- Te on Se's site in free-standing monolayer 2H-MoSe2: dielectric-dependent range-separated hybrid r2SCAN most stable charge state for E$_F$ at midgap 0.00 e, q of the only stable charge state 0.00 e
- hexagonal Mg$_3$In (space group P6$_3$/mmc), r2SCAN-relaxed structure: PBEsol + Boltzmann transport with a constant relaxation time (remark: the same calculation in r2SCAN missed its lab check on Hall coefficients for a constant mean free path; the mean Hall coefficient's sign depends on the scattering that is assumed) weak-field ordinary Hall coefficient at 295 K with the magnetic field along the a axis -0.310 ×10⁻¹⁰ m³/C, low-field ordinary R$_H$ (295 K, H ∥ c) -1.12 ×10⁻¹⁰ m³/C, low-field ordinary Hall constant at 295 K, averaged over field directions (positive if hole-like) -0.581 ×10⁻¹⁰ m³/C
- perovskite SrTiO3 with 7 Ca for Sr in 8 formula units, one quasi-random cell, stress-free, space group Pm, pseudocubic axes a ≤ b ≤ c, single domain at 0 K and fixed strain: DFT-LDA (remark: the same calculation in r2SCAN+rVV10 missed its lab check; functionals disagree over twofold along one direction; functionals disagree on how polar it is; the cell is polar, so this may be a frozen ferroelectric's response; omits the quantum motion that keeps real SrTiO3 non-polar) lowest principal static dielectric constant 178, middle eigenvalue of the static dielectric tensor 180, static dielectric constant κ along the highest-permittivity principal axis 260
- Mg/W co-substituted wurtzite GaN with cation-site fractions of 37.5% Mg and 12.5% W, relaxed lattice parameters and positions (zero stress), one Ga$_{24}$Mg$_{18}$W$_6$N$_{48}$ SQS, no configurational averaging: DFT (PBEsol) (remark: not checked against measurements) a-axis lattice constant 3.304 Å, c 5.201 Å